crystal, space group, case, method, remark, result
Au₃Sc₂Y, "P4/mmm, No. 123", -, r2SCAN, doubtful: two programs disagree under PBEsol, RI at 589 nm 1.426; RI at 193 nm 1.617
AsC₂CdHf₄, "P6̄m2, No. 187", -, rMGGAC, doubtful, RI at 589 nm 2.783
FePTa₄, "P4/mcc, No. 124", -, PBEsol, doubtful: two programs disagree under PBEsol, RI at 589 nm 4.410; k at 589 nm 3.259; k at 193 nm 2.574
HgPb₃Te₄, "P4/mmm, No. 123", at 8 GPa, rMS-RPBEl, doubtful, RI at 589 nm 3.993
SbNiF6, R-3, at 6 GPa, PBEsol, -, RI at 589 nm 1.201; k at 589 nm 1.376; k at 193 nm 0.748
In4Al2Sb3As3, P-4m2, +2.4% biaxial strain in the (001) plane, HSE06, doubtful, RI at 589 nm 3.906; k at 589 nm 0.905
B2 RuTi, "Pm3̄m, No. 221", -, PBEsol, doubtful: two programs disagree under PBEsol, RI at 589 nm 5.086; k at 193 nm 2.647
Ga4SbBi3, P-43m, -, r2SCAN, doubtful, RI at 589 nm 3.470
Cu10AlPt, P-62m, -, SCAN+rVV10, doubtful, RI at 589 nm 1.827
PtV, "Pm3̄m, No. 221", -, WC, doubtful, RI at 589 nm 1.531
Al₂C₂CrMo₃, "P3m1, No. 156", +6.75% shear strain between [1-100] and [11-20], r2SCAN, -, RI at 589 nm 2.993; RI at 193 nm 2.095; k at 193 nm 2.836
CoPdAs, P4/nmm, -, r2SCAN, doubtful: two programs disagree under PBEsol, RI at 589 nm 3.218